monoclinic AgO6WZn2 [C2/m, #12] / r²SCAN / Bader volume averaged over Ag sites 17.2 Å^3 / Bader volume averaged over Zn sites 9.9 Å^3 / Bader volume averaged over W sites 8.6 Å^3 / Bader volume averaged over O sites 12.6 Å^3
orthorhombic CuIrZn2 [Pmmn, #59] / r²SCAN / Bader volume averaged over Ir sites 19.2 Å^3 / Bader volume averaged over Cu sites 11.4 Å^3 / Bader volume averaged over Zn sites 10.9 Å^3
orthorhombic Cu5MgZn2 [Immm, #71] / r²SCAN / Bader volume averaged over Mg sites 5.7 Å^3 / Bader volume averaged over Cu sites 13.9 Å^3 / Bader volume averaged over Zn sites 14.2 Å^3
monoclinic Ag3Cl2F6U [C2/m, #12] / r2SCAN+U / Bader volume averaged over Ag sites 22.6 Å^3 / Bader volume averaged over U sites 15.5 Å^3 / Bader volume averaged over Cl sites 29.9 Å^3 / Bader volume averaged over F sites 15.6 Å^3
Rb5LiNiSi2O8 [C2/c] / r2SCAN+U / Bader volume averaged over Rb sites 26.2 Å^3 / Bader volume averaged over Li sites 3.0 Å^3 / Bader volume averaged over Ni sites 15.3 Å^3 / Bader volume averaged over Si sites 2.9 Å^3 / Bader volume averaged over O sites 17.9 Å^3
hexagonal CGe3Y5 [P63/mcm, #193] / r²SCAN / Bader volume averaged over Y sites 16.3 Å^3 / Bader volume averaged over Ge sites 34.3 Å^3 / Bader volume averaged over C sites 18.5 Å^3
triclinic O12Yb4Zr3 [P1, #1] / r²SCAN / Bader volume averaged over Yb sites 12.1 Å^3 / Bader volume averaged over Zr sites 10.2 Å^3 / Bader volume averaged over O sites 13.5 Å^3
Sr3Ga2SbO9 [P-3m1] / r²SCAN / Bader volume averaged over Sr sites 15.7 Å^3 / Bader volume averaged over Ga sites 6.6 Å^3 / Bader volume averaged over Sb sites 8.3 Å^3 / Bader volume averaged over O sites 12.6 Å^3
tetragonal CrIr6Mn [P4/mmm, #123] / r²SCAN / Bader volume averaged over Cr sites 8.7 Å^3 / Bader volume averaged over Mn sites 9.0 Å^3 / Bader volume averaged over Ir sites 15.5 Å^3
BiCuSe2 [Pnma] / r2SCAN+rVV10 / Bader volume averaged over Bi sites 25.9 Å^3 / Bader volume averaged over Cu sites 14.7 Å^3 / Bader volume averaged over Se sites 28.8 Å^3
trigonal CGa6V10 [P-31m, #162] / r²SCAN / Bader volume averaged over V sites 11.2 Å^3 / Bader volume averaged over Ga sites 17.0 Å^3 / Bader volume averaged over C sites 11.5 Å^3
monoclinic Ga2Pt8Sn [C2/m, #12] / r²SCAN / Bader volume averaged over Pt sites 17.4 Å^3 / Bader volume averaged over Ga sites 9.9 Å^3 / Bader volume averaged over Sn sites 14.3 Å^3
Ba2Ag3Zn4In [P-4m2] / r²SCAN / Bader volume averaged over Ba sites 27.4 Å^3 / Bader volume averaged over Ag sites 25.7 Å^3 / Bader volume averaged over Zn sites 20.0 Å^3 / Bader volume averaged over In sites 26.5 Å^3
hexagonal B2CaLaPd2Pt6 [P6/mmm, #191] / r²SCAN / Bader volume averaged over Ca sites 12.2 Å^3 / Bader volume averaged over La sites 21.2 Å^3 / Bader volume averaged over Pd sites 17.4 Å^3 / Bader volume averaged over Pt sites 19.2 Å^3 / Bader volume averaged over B sites 6.2 Å^3
monoclinic Nb3Ta2Ti2 [C2/m, #12] / r²SCAN / Bader volume averaged over Ti sites 12.3 Å^3 / Bader volume averaged over Ta sites 20.4 Å^3 / Bader volume averaged over Nb sites 19.6 Å^3
cubic AuS8Ti4 [F-43m, #216] / r²SCAN / Bader volume averaged over Au sites 23.1 Å^3 / Bader volume averaged over Ti sites 9.1 Å^3 / Bader volume averaged over S sites 24.8 Å^3
YFeCrO5 [P21/c] / r2SCAN+U / Bader volume averaged over Y sites 12.2 Å^3 / Bader volume averaged over Fe sites 8.6 Å^3 / Bader volume averaged over Cr sites 6.6 Å^3 / Bader volume averaged over O sites 12.4 Å^3
tetragonal As4Ca2Ir3Pd [P-4m2, #115] / r²SCAN / Bader volume averaged over Ca sites 13.4 Å^3 / Bader volume averaged over Ir sites 22.2 Å^3 / Bader volume averaged over Pd sites 18.9 Å^3 / Bader volume averaged over As sites 17.8 Å^3
tetragonal RhRu2V5 [I4/mmm, #139] / r²SCAN / Bader volume averaged over V sites 10.4 Å^3 / Bader volume averaged over Ru sites 18.6 Å^3 / Bader volume averaged over Rh sites 18.2 Å^3
trigonal As2C2Ti3V [P3m1, #156] / r²SCAN / Bader volume averaged over Ti sites 8.9 Å^3 / Bader volume averaged over V sites 8.9 Å^3 / Bader volume averaged over C sites 13.1 Å^3 / Bader volume averaged over As sites 20.5 Å^3
Lu3Ir2Hg [P4/mmm] / r²SCAN / Bader volume averaged over Lu sites 14.0 Å^3 / Bader volume averaged over Ir sites 25.7 Å^3 / Bader volume averaged over Hg sites 28.2 Å^3
CoRhSn4 [C2/c] / r²SCAN / Bader volume averaged over Co sites 15.4 Å^3 / Bader volume averaged over Rh sites 19.4 Å^3 / Bader volume averaged over Sn sites 23.2 Å^3
Cr3Mn3B4 [Amm2] / r²SCAN / Bader volume averaged over Cr sites 8.9 Å^3 / Bader volume averaged over Mn sites 9.5 Å^3 / Bader volume averaged over B sites 8.6 Å^3
monoclinic NaO5TiU [C2/c, #15] / r2SCAN+U / Bader volume averaged over Na sites 9.8 Å^3 / Bader volume averaged over U sites 15.6 Å^3 / Bader volume averaged over Ti sites 8.6 Å^3 / Bader volume averaged over O sites 18.9 Å^3